amorphous mixed oxide of indium, gallium and zinc in the atomic proportions 1:4:1, O atom (bonded to 2 Ga and 1 Zn; 2.88 Å from the defect) at an O vacancy (charge +2; the missing O was bonded to 3 Ga; nearest metals Ga at 2.4 Å, Ga at 2.7 Å, Ga at 2.9 Å, Ga at 3.3 Å and Ga at 3.5 Å); LAK on r²SCAN geometries (remark: such values missed their lab check; a learned potential made the glass); NQCC C_Q for ¹⁷O: 3.54 MHz
amorphous Ga-Zn mixed oxide with a molar Ga-to-Zn ratio of 1:1, O atom (bonded to 1 Ga and 2 Zn at 1.79 to 2.06 Å), quenched, defect-free, sample ID 5; DFT-r2SCAN (remark: such values missed their lab check; a learned potential made the glass); NQCC C_Q for ¹⁷O: -4.66 MHz; quadrupolar asymmetry: 0.72
amorphous Ga-Zn mixed oxide with a molar Ga-to-Zn ratio of 1:5, O atom (bonded to 1 Ga and 2 Zn; 2.82 Å from the defect) at an O vacancy holding one H (charge +1; as H on metal; the missing O was bonded to 2 Ga and 1 Zn; nearest metals Ga at 1.9 Å, Ga at 2.0 Å, Zn at 2.6 Å, Zn at 3.0 Å and Zn at 3.4 Å); LAK on r²SCAN geometries (remark: such values missed their lab check; a learned potential made the glass); NQCC C_Q for ¹⁷O: 5.00 MHz
amorphous mixed oxide of indium, gallium and zinc in the atomic proportions 2:1:3, O atom (bonded to 2 In and 1 Ga; 2.85 Å from the defect) at interstitial H (charge -1; as a hydroxyl; nearest metals Zn at 2.4 Å, Zn at 2.5 Å, Ga at 2.5 Å, In at 2.8 Å and Ga at 3.0 Å); DFT-r2SCAN (remark: such values missed their lab check; a learned potential made the glass; metals trap two of the electrons, and in HSE06 such forms are almost never as stable as charge +1; includes a lasting rearrangement of the glass); NQCC C_Q for ¹⁷O: 5.98 MHz; quadrupolar asymmetry: 0.24
amorphous In-Zn mixed oxide with a molar In-to-Zn ratio of 1:1, O atom (bonded to 3 In and 1 Zn at 2.02 to 2.39 Å), quenched, defect-free, sample ID 7; HSE06 on r²SCAN geometries (remark: such values missed their lab check; a learned potential made the glass); NQCC C_Q for ¹⁷O: -2.52 MHz
amorphous mixed oxide of indium, gallium and zinc in the atomic proportions 5:1:6, O atom (bonded to 1 In, 1 Ga and 2 Zn at 1.85 to 2.14 Å), quenched, defect-free, sample ID 7; HSE06 on r²SCAN geometries (remark: such values missed their lab check; a learned potential made the glass; the sign means little, as η is near 1); NQCC C_Q for ¹⁷O: 1.76 MHz
amorphous mixed oxide of indium, gallium and zinc in the atomic proportions 5:1:3, O atom (bonded to 2 In and 2 Zn; 3.25 Å from the defect) at interstitial H (charge -1; as a hydroxyl; nearest metals Ga at 2.3 Å, Zn at 2.4 Å, In at 2.7 Å, Zn at 2.8 Å and In at 2.9 Å); HSE06 on r²SCAN geometries (remark: such values missed their lab check; a learned potential made the glass; it may ionize in a larger cell; metals trap two of the electrons, and in HSE06 such forms are almost never as stable as charge +1; includes a lasting rearrangement of the glass); NQCC C_Q for ¹⁷O: -2.95 MHz
amorphous In-Zn mixed oxide with a molar In-to-Zn ratio of 2:1, O atom (bonded to 4 In; 3.43 Å from the defect) at an O vacancy (charge 0; the missing O was bonded to 4 In; nearest metals In at 1.7 Å, In at 2.4 Å, In at 2.5 Å, In at 2.8 Å and Zn at 3.7 Å); LAK on r²SCAN geometries (remark: such values missed their lab check; a learned potential made the glass; includes a lasting rearrangement of the glass); NQCC C_Q for ¹⁷O: -2.67 MHz
amorphous In-Zn mixed oxide with a molar In-to-Zn ratio of 1:2, O atom (bonded to 2 In and 2 Zn; 3.26 Å from the defect) at an O vacancy (charge 0; the missing O was bonded to 2 In and 2 Zn; nearest metals Zn at 2.1 Å, Zn at 2.2 Å, In at 2.3 Å, In at 2.6 Å and Zn at 3.3 Å); LAK on r²SCAN geometries (remark: such values missed their lab check; a learned potential made the glass); NQCC C_Q for ¹⁷O: 1.03 MHz
amorphous In-Ga mixed oxide with a molar In-to-Ga ratio of 2:1, O atom (bonded to 2 In and 1 Ga; to 2 In and 2 Ga without the defect; 3.00 Å from the defect) at two interstitial H from a split H2 (charge 0; as one H on metal and a hydroxyl; the metals nearest to either H are In at 1.8 Å, Ga at 2.6 Å, In at 2.7 Å, In at 2.7 Å and In at 2.8 Å); LAK on r²SCAN geometries (remark: such values missed their lab check; a learned potential made the glass; the sign means little, as η is near 1); NQCC C_Q for ¹⁷O: 3.69 MHz
amorphous mixed oxide of indium, gallium and zinc in the atomic proportions 2:3:1, O atom (bonded to 2 Ga and 1 Zn at 1.80 to 1.97 Å), quenched, defect-free, sample ID 6; HSE06 on r²SCAN geometries (remark: such values missed their lab check; a learned potential made the glass); NQCC C_Q for ¹⁷O: 5.68 MHz
amorphous In-Ga oxide (In:Ga = 3:1), O atom (bonded to 3 In and 1 Ga; 3.27 Å from the defect) at an O vacancy (charge 0; the missing O was bonded to 4 In; nearest metals In at 1.7 Å, In at 2.2 Å, In at 2.4 Å, In at 2.8 Å and In at 3.3 Å); DFT-r2SCAN (remark: such values missed their lab check; a learned potential made the glass; it may ionize in a larger cell); NQCC C_Q for ¹⁷O: -3.60 MHz; quadrupolar asymmetry: 0.20